{"compound": "Al2 Bi1 O6 Y1", "space_group": "P-3m1", "system": "same cell size and shape as LaBiAl2O6", "method": "PBE", "calculated energy band gap [eV]": 2.0}
{"compound": "Mg2CdZn2O5", "space_group": "R3m", "method": "PBE", "calculated energy band gap [eV]": 0.9}